{"compound": "MgRuO4(001) surface", "space_group": "P2_1/c", "system": "5.0 Å thick film", "method": "r2SCAN meta-GGA", "surface energy γ [J m⁻²]": 1.0}
{"compound": "Ca2WO5(001) surface", "space_group": "C2", "system": "16.1 Å thick film", "method": "DFT (PBEsol)", "electron affinity χ [eV]": 2.0}